{"compound": "MgCaBaSbP", "space_group": "Cmc21, orthorhombic", "method": "r2SCAN+rVV10", "non-polar reference's energy above the crystal [meV/atom]": 63.1}
{"compound": "PbCuAsS3", "space_group": "Pmn21", "method": "r2SCAN", "non-polar reference's energy above the crystal [meV/atom]": 192}
{"compound": "rhombohedral KIO3", "space_group": "R3m, rhombohedral", "method": "r2SCAN", "non-polar reference's energy above the crystal [meV/atom]": 231}
{"compound": "CuLaO3", "space_group": "Ama2, orthorhombic", "method": "r2SCAN", "non-polar reference's energy above the crystal [meV/atom]": 439}
{"compound": "GaYBa2Te5", "space_group": "Cmc21, orthorhombic", "method": "r2SCAN+rVV10", "non-polar reference's energy above the crystal [meV/atom]": 141}
{"compound": "wurtzite-stannite HgCu2GeS4", "method": "r2SCAN", "non-polar reference's energy above the crystal [meV/atom]": 202}
{"compound": "MoTaBa2N5", "space_group": "Cmc21, orthorhombic", "method": "r2SCAN", "non-polar reference's energy above the crystal [meV/atom]": 462}
{"compound": "Cu3PSe2S2", "space_group": "Pmn21, orthorhombic", "method": "r2SCAN", "non-polar reference's energy above the crystal [meV/atom]": 221}